First-principles data

methylated amorphous SiO2 (a model of SiOCH), with 2.8 Si-CH3 and 1.4 OH per nm², carrying the product of C-H* + RuO4 → C-(RuO4·H)*, reaction RuO2(OH)(μ-O)* + H2 → RuHO2(μ-O)* + H2O, 10 Pa gas pressure, 1.45 nm² cell / transition-state theory on HSE06-D3(BJ)//r2SCAN+rVV10 (remark: not checked against measurements; one patch of a glass that a learned potential made; the slab may have a lower form; with estimated vibrations) / log10 of net reaction events per site per second at 150 °C, disregarding competing reactions -13.0 / log10 of net reaction events per site per second at 250 °C, disregarding competing reactions -10.0 / log10 of net reaction events per site per second at 350 °C, disregarding competing reactions -8.0 / log10 of net reaction events per site per second at 450 °C, disregarding competing reactions -6.5
amorphous Al2O3 with 7.2 OH per nm², reaction O-H* + MoOCl4 → O-MoOCl3* + HCl at a full inhibitor layer of bis(dimethylamino)dimethylsilane (bound by SiMe2(NMe2)2 + H* → SiC4H12N* + C2H7N; 1.8 per nm²), less one molecule per cell,, 1.11 nm² cell, gas at 10 Pa / transition-state theory on r2SCAN+rVV10 (remark: not checked against measurements; one patch of a glass that a learned potential made; other bonds change too; the slab has a lower form; with estimated vibrations) / log10 of net reaction events per site per second at 250 °C, disregarding competing reactions 4.2 / log10 of net reaction events per site per second at 400 °C, disregarding competing reactions 4.1 / log10 of net reaction events per site per second at 550 °C, disregarding competing reactions 4.0
clean Ru(0001) surface, reaction RuO4 → RuO4* (between the inhibitors) at a full inhibitor layer of butanethiol (bound by BuSH → C4H9S* + ½ H2; 5.7 per nm²), 10 Pa gas pressure, 1.57 nm² cell / transition-state theory on optB88-vdW//r2SCAN+rVV10 (remark: not checked against measurements; each molecule is taken to wait as the bound ion; from a constrained structure, not a true saddle; its electronic state is in doubt; the adsorbed precursor is ionized, so this holds only at about one per cell; the inhibitors move aside, over an unknown barrier; the top may be a constrained point on the way into the layer; with estimated vibrations) / log10 of net reaction events per site per second at 150 °C, disregarding competing reactions -4.5 / log10 of net reaction events per site per second at 250 °C, disregarding competing reactions -2.1 / log10 of net reaction events per site per second at 350 °C, disregarding competing reactions -1.6
clean W(110) surface, reaction [C5H4N]* + Hf(NEtMe)4 → NEtMe* + [C5H4N]Hf(NEtMe)3* (Hf(NEtMe)4 = tetrakis(ethylmethylamido)hafnium) at a full inhibitor layer of pyridine (bound by pyridine → C5H4N* + ½ H2; 4.7 per nm²), less one molecule per cell,, 10 Pa gas pressure, 1.48 nm² cell / transition-state theory on rev-vdW-DF2//r2SCAN+rVV10 (remark: not checked against measurements; from a constrained structure, not a true saddle; the product can fall back, so it assumes a further step that takes 1 s; with estimated vibrations) / log10 of net reaction events per site per second at 150 °C, disregarding competing reactions -32.4 / log10 of net reaction events per site per second at 250 °C, disregarding competing reactions -30.2 / log10 of net reaction events per site per second at 350 °C, disregarding competing reactions -28.6
Cu2O(100) with 5.6 bridging OH per nm² (a model of copper's native oxide), reaction Ru(chd)(CO)3 → Ru(chd)(CO)2* + CO (Ru(chd)(CO)3 = tricarbonyl(1,3-cyclohexadiene)ruthenium), 1.43 nm² cell, gas at 10 Pa / transition-state theory on HSE06-D3(BJ)//r2SCAN+rVV10 (remark: r2SCAN+rVV10 missed its lab check on sticking probabilities) / log10 of net reaction events per site per second at 150 °C, disregarding competing reactions -10.2 / log10 of net reaction events per site per second at 250 °C, disregarding competing reactions -8.6 / log10 of net reaction events per site per second at 350 °C, disregarding competing reactions -7.5 / log10 of net reaction events per site per second at 450 °C, disregarding competing reactions -6.6
amorphous HfO2 with 6.7 OH per nm², reaction Hf(NMe2)4 → HfC8H24N4(H)* (in which the surface's O-H bond parts, with what it took from the surface in brackets; Hf(NMe2)4 = tetrakis(dimethylamido)hafnium) at a full inhibitor layer of butylamine (bound by BuNH2 + OH* → C4H10N* + H2O; 4.2 per nm²), 1.19 nm² cell, gas at 10 Pa / transition-state theory on optB88-vdW//r2SCAN+rVV10 (remark: not checked against measurements; a product has no bond to the surface, and might desorb; an unconfirmed saddle; one patch of a glass that a learned potential made; the product can fall back, so it assumes a further step that takes 1 s; with estimated vibrations) / log10 of net reaction events per site per second at 150 °C, disregarding competing reactions -21.9 / log10 of net reaction events per site per second at 250 °C, disregarding competing reactions -21.7 / log10 of net reaction events per site per second at 350 °C, disregarding competing reactions -21.6
clean Mo(110) surface, reaction MoOCl4 → MoOCl3* + Cl* at a full inhibitor layer of 3-hexyne (bound by hexyne → C6H9* + ½ H2; 3.3 per nm²), 10 Pa gas pressure, 1.54 nm² cell / transition-state theory on r2SCAN+rVV10 (remark: not checked against measurements; a product has no bond to the surface, and might desorb; the adsorbed precursor is ionized, so this holds only at about one per cell; the product can fall back, so it assumes a further step that takes 1 s; with estimated vibrations) / log10 of net reaction events per site per second at 250 °C, disregarding competing reactions 4.2 / log10 of net reaction events per site per second at 400 °C, disregarding competing reactions 2.5 / log10 of net reaction events per site per second at 550 °C, disregarding competing reactions -0.4
amorphous WO3 with 4.1 OH per nm² (a model of tungsten's native oxide), reaction O-H* + Ru(tmm)(CO)3 → O-Ru(CO)3(tmm·H)* (Ru(tmm)(CO)3 = tricarbonyl(trimethylenemethane)ruthenium) at a full inhibitor layer of trimethoxy(propyl)silane (bound by Si(nPr)(OMe)3 + H* → SiC5H13O2* + CH4O; 2.0 per nm²), less one molecule per cell,, 1.46 nm² cell, gas at 10 Pa / transition-state theory on HSE06-D3(BJ)//r2SCAN+rVV10 (remark: not checked against measurements; an unconfirmed saddle; one patch of a glass that a learned potential made; the product can fall back, so it assumes a further step that takes 1 s; with estimated vibrations) / log10 of net reaction events per site per second at 150 °C, disregarding competing reactions -5.8 / log10 of net reaction events per site per second at 250 °C, disregarding competing reactions -7.4 / log10 of net reaction events per site per second at 350 °C, disregarding competing reactions -8.4
β-Si3N4(0001) with 6.0 OH and 6.0 NH per nm², reaction C3H9Si* + H2 → C3H10Si + H* at a full inhibitor layer of (dimethylamino)trimethylsilane (bound by SiMe3(NMe2) + H* → SiC3H9* + C2H7N; 2.0 per nm²), 1.50 nm² cell, gas at 10 Pa / transition-state theory on rev-vdW-DF2//r2SCAN+rVV10 (remark: r2SCAN+rVV10 missed its lab check on layers' densities and losses; the slab has a lower form) / log10 of net reaction events per site per second at 150 °C, disregarding competing reactions -27.8 / log10 of net reaction events per site per second at 250 °C, disregarding competing reactions -21.9 / log10 of net reaction events per site per second at 350 °C, disregarding competing reactions -18.0 / log10 of net reaction events per site per second at 450 °C, disregarding competing reactions -15.1
clean (100) surface of TiN, reaction [C4H9S]* + MoCp2H2 → H* + [C4H9S]MoH(C5H5)2 (MoCp2H2 = bis(cyclopentadienyl)dihydridomolybdenum) at a full inhibitor layer of butanethiol (bound by BuSH → C4H9S* + ½ H2; 5.6 per nm²), less one molecule per cell,, 10 Pa gas pressure, 1.78 nm² cell / transition-state theory on rev-vdW-DF2//r2SCAN+rVV10 (remark: not checked against measurements; a higher saddle may lie on the way; from a constrained structure, not a true saddle; other bonds change too; the reference layer relaxed to a lower form; with estimated vibrations) / log10 of net reaction events per site per second at 150 °C, disregarding competing reactions -29.4 / log10 of net reaction events per site per second at 250 °C, disregarding competing reactions -23.9 / log10 of net reaction events per site per second at 350 °C, disregarding competing reactions -20.2
clean Cu(111) surface, reaction Hf(NMe2)4 → C8H23HfN4* + H* (by C-H scission; Hf(NMe2)4 = tetrakis(dimethylamido)hafnium) at a full inhibitor layer of (dimethylamino)dimethyl(octyl)silane (bound by SiMe2(nOct)(NMe2) → SiC12H28N* + ½ H2; 1.3 per nm²), 10 Pa gas pressure, 1.48 nm² cell / transition-state theory on r2SCAN+rVV10 (remark: not checked against measurements; an unconfirmed saddle; assumes that the H is carried off; the inhibitors move aside, over an unknown barrier; with estimated vibrations) / log10 of net reaction events per site per second at 150 °C, disregarding competing reactions -12.9 / log10 of net reaction events per site per second at 250 °C, disregarding competing reactions -11.5 / log10 of net reaction events per site per second at 350 °C, disregarding competing reactions -10.5
2×1-reconstructed Si(100) with both atoms of each dimer terminated by one H apiece, reaction Si-H* + GeCl4 → Si-GeCl3* + HCl, 10 Pa gas pressure, 1.18 nm² cell / transition-state theory on r2SCAN+rVV10 (remark: this method missed its lab check on sticking probabilities; other bonds change too; with estimated vibrations) / log10 of net reaction events per site per second at 150 °C, disregarding competing reactions -14.6 / log10 of net reaction events per site per second at 250 °C, disregarding competing reactions -11.6 / log10 of net reaction events per site per second at 350 °C, disregarding competing reactions -9.5 / log10 of net reaction events per site per second at 450 °C, disregarding competing reactions -7.9
a-Ta2O5 (4.7 OH/nm²), reaction AcOH* → AcOH at a full inhibitor layer of acetic acid (bound by AcOH + OH* → C2H3O2* + H2O; 3.9 per nm²), 1.27 nm² supercell / transition-state theory on ωB97M-V//r2SCAN+rVV10 (remark: r2SCAN+rVV10 missed its lab check on layers' densities and losses; an unconfirmed saddle; one patch of a glass that a learned potential made; the loss may only thin the layer; the saddle may be that of another motion; the slab has a lower form; with estimated vibrations) / log10 of net reaction events per site per second at 150 °C, disregarding competing reactions 0.9 / log10 of net reaction events per site per second at 250 °C, disregarding competing reactions 3.3 / log10 of net reaction events per site per second at 350 °C, disregarding competing reactions 5.0 / log10 of net reaction events per site per second at 450 °C, disregarding competing reactions 6.2
amorphous Si2N2O surface terminated with 1.7 NH2, 3.4 OH and 3.4 NH groups per nm², reaction O-H* + SiMe3(NMe2) → O-SiMe3* + HNMe2 (SiMe3(NMe2) = (dimethylamino)trimethylsilane), 10 Pa gas pressure, 1.18 nm² cell / transition-state theory on optB88-vdW//r2SCAN+rVV10 (remark: r2SCAN+rVV10 missed its lab check on sticking probabilities; its edge-sharing tetrahedra may be unusually reactive; one patch of a glass that a learned potential made; the slab has a lower form) / log10 of net reaction events per site per second at 150 °C, disregarding competing reactions 1.3 / log10 of net reaction events per site per second at 250 °C, disregarding competing reactions 0.6 / log10 of net reaction events per site per second at 350 °C, disregarding competing reactions 0.1 / log10 of net reaction events per site per second at 450 °C, disregarding competing reactions -0.3